Calculated properties

Sc2NbPt6Ni3 in C2/m by DFT (LDA) (remark: doubtful: it includes the strain energy of another functional's geometry) -> ΔH_mix relative to ScPt2Ni (P4/mmm) and NbPt2Ni (P4/mmm) -81.19 meV per atom